DFT results

Sn₃Cu₂Au in P3̄m1
functional: HSE12s
density of states within about 0.4 eV of the Fermi level: 0.273 states/eV per atom

NbTa in Fd3̄m
functional: DFT-PBEsol
density of states within about 0.4 eV of the Fermi level: 1.379 states/eV per atom

Zn₂Ni₆C in P4/mmm, V_Ni× center (12-fold site), 36-atom host supercell
functional: DFT-r2SCAN
remark: doubtful: the average over energy may be far from the value at the Fermi level itself, and can even change the other way
density of states within about 0.4 eV of the Fermi level: 0.611 states/eV per atom

PdRuLaSi₂ in I4̄m2
functional: r2SCAN+rVV10+SOC
density of states within about 0.4 eV of the Fermi level: 0.521 states/eV per atom

Fe15Si in Pm-3m
functional: vdW-DF-cx
density of states within about 0.4 eV of the Fermi level: 0.958 states/eV per atom
spin polarisation near the Fermi level: 9.66 %
largest spin moment on one atom: 2.389 μB

Ir₆Te₃S in R3
functional: DFT-PBEsol
density of states within about 0.4 eV of the Fermi level: 0.780 states/eV per atom

TaSi₂ in P3₁12, Ge_Ta center, sublattice concentration 1/9
functional: TASK
remark: doubtful: the average over energy may be far from the value at the Fermi level itself, and can even change the other way
density of states within about 0.4 eV of the Fermi level: 0.253 states/eV per atom

Mo₅V₄ in C2/m, Vac_V× center (site 1 of 2), 36-atom host supercell
functional: HISS
density of states within about 0.4 eV of the Fermi level: 0.585 states/eV per atom